First-principles data

PBEsol gives CsNa2H2F(010) surface (Immm) (6.9 Å thick film) an ionization potential (IP) of 4.10 eV.
HISS gives Cs2Sb2Al2O7(10-11) surface (P-3m1) (8.7 Å thick film) an ionization potential (IP) of 5.46 eV.
HSEsol predicts that a (100)-oriented film of CsRbCaCl4 (~8 Å thick, outermost Ca replaced by Sr) has an ionization potential (IP) of 6.99 eV.
PBEsol+D3(BJ) gives the (010) surface of MgCdZnSe3 (Imm2) (6.2 Å film) an ionization potential (IP) of 5.68 eV.
r²SCAN gives KPbF2Br(100) surface (Cmcm) (5.9 Å thick film) an ionization potential (IP) of 6.74 eV.
HSE06+D3(BJ) predicts that a sheet of USeO5 (P21/m) (1 layer) has an ionization potential (IP) of 8.35 eV.
LAK gives a nanosheet of Sc2BiSbTe6 (remark: doubtful) an ionization potential (IP) of 5.98 eV.
HSEsol gives Ti at the Sc position (TiSc) in a sheet of scandium oxybromide (1 in every 8 substituted) an ionization potential (IP) of 6.50 eV.
HISS gives ordered InP0.25As0.75(100) surface (Pmn21) (10.7 Å thick film) an ionization potential (IP) of 5.57 eV.
HISS predicts that ordered CdS0.25Se0.5Te0.25(100) surface (I-42m) (6.1 Å thick film) has an ionization potential (IP) of 6.83 eV.
vdW-DF2 predicts that CdZn2Te3(010) surface (Imm2) (6.6 Å thick film) has an ionization potential (IP) of 5.51 eV.
WC predicts that the (100) surface of β-TaNO (P21/c) (14.7 Å film) has an ionization potential (IP) of 6.61 eV.
r²SCAN predicts that a (010)-oriented film of yttrium orthoaluminate (ca. 11 Å thick, in the ordered crystal's own setting) has an ionization potential (IP) of 6.37 eV.
PBEsol predicts that Rb2LiVS4(010) surface (Fddd) (16.3 Å thick film) has an ionization potential (IP) of 5.13 eV.
r²SCAN predicts that a nanosheet of ordered MoSe1.5Te0.5 (C2/m) (2-layer-thick film) has an ionization potential (IP) of 4.81 eV.
PBEsol predicts that B4PAsSb2(11-20) surface (R3m) (3.5 Å thick film) has an ionization potential (IP) of 5.30 eV.